PBEsol predicts that a Pd atom occupying a Ta lattice site in rhombohedral TaLaBa2O6 in No. 148 (substitution level 1/4) has a total magnetic moment per cell of 1 μ_B and a highest spin moment of any atom of 0.292 μ_B. PBEsol gives P substituting for O (4-fold site) in TiTa3O6 in R-3 (1 in 24) (remark: doubtful) a total magnetic moment per cell of 0.493 μ_B and a highest spin moment of any atom of 0.023 μ_B. r²SCAN+rVV10 predicts that the neutral Ga vacancy (site 1 of 2) in monoclinic AlGa3In4P8 in No. 8 (32-site supercell) has a total magnetic moment per cell of 1.062 μ_B and a highest spin moment of any atom of 0.411 μ_B. PBEsol gives neutral interstitial As in trigonal Al2PAs in No. 156 (64-site supercell) (remark: doubtful) a total magnetic moment per cell of 0.104 μ_B and a highest spin moment of any atom of 0.015 μ_B.